Computed values

1. Mo(110), with half a layer of O in threefold hollows (2×1), recoil ejection of Mo from the surface, kick along the outward normal to the Mo atom, which has 10 Mo-Mo and 1 Mo-O bonds to the surface and lies 1.20 Å below the highest atom, 1.12 nm² cell at 0 K, one trajectory after a recoil of 9.246 eV: r2SCAN molecular dynamics normal component of the Mo kinetic energy after 13.78 fs 7.69 eV, normal component of the Mo kinetic energy after 25.75 fs 6.16 eV, normal component of the Mo kinetic energy after 41.68 fs 5.03 eV, normal component of the Mo kinetic energy after 59.28 fs 4.03 eV, normal component of the Mo kinetic energy after 77.28 fs 3.20 eV, normal component of the Mo kinetic energy after 98.28 fs 2.23 eV